[r2SCAN+U] monoclinic Sr6Mn2RuO12 in C2/m, no. 12: elastic stiffness C11 = 231 GPa, elastic stiffness C12 = 78.4 GPa, elastic stiffness C13 = 76.4 GPa, elastic stiffness C22 = 232 GPa, elastic stiffness C23 = 76.5 GPa, elastic stiffness C33 = 252 GPa
[r2SCAN+rVV10] rhombohedral BaSrNiGe in R3m, no. 160: elastic stiffness C11 = 51.8 GPa, elastic stiffness C12 = 23.0 GPa, elastic stiffness C13 = 5.7 GPa, elastic stiffness C33 = 33.7 GPa, elastic stiffness C44 = 2.5 GPa, elastic stiffness C14 = 0.9 GPa
[r2SCAN] monoclinic IrSe2F in C2/m, no. 12: elastic stiffness C11 = 146 GPa, elastic stiffness C12 = 39.7 GPa, elastic stiffness C13 = 59.2 GPa, elastic stiffness C22 = 133 GPa, elastic stiffness C23 = 48.2 GPa, elastic stiffness C33 = 138 GPa
[r2SCAN] tetragonal Y5Mg4Al4 in I4/m, no. 87: elastic stiffness C16 = 7.3 GPa